Calculated properties

According to PBEsol, a neutral interstitial H atom (Hᵢ) in BaRh₂Zn in R3m, no. 160 (relative to the pure elements, supercell of 32 atoms) has a formation energy of -0.56 eV.
According to HISS, the (110) BrFOSn₂ surface in Cmme, no. 67 (d_slab = 7.7 Å) has an ionization potential of 5.88 eV.
At the PBEsol level, substitutional Nd on the La site (Nd_La) in CuLaO₃ in Ama2, no. 40 (1 in every 6 substituted) shows a lattice constant a of 5.388 Å, a lattice constant b of 12.60 Å, a lattice constant c of 3.948 Å, a mean distance from the doped site to its 8 nearest neighbours of 2.389 Å and a change in volume per atom of -1.673 %.
At the r²SCAN level, neutral Ti on the Pd site (Ti_Pd) in CoGaPdTi in I4̄m2, no. 119 (periodic cell with 32 atoms) shows a mean outward shift of the defect site's first shell of neighbours of 0.010 Å and a largest shift of a host atom of 0.059 Å.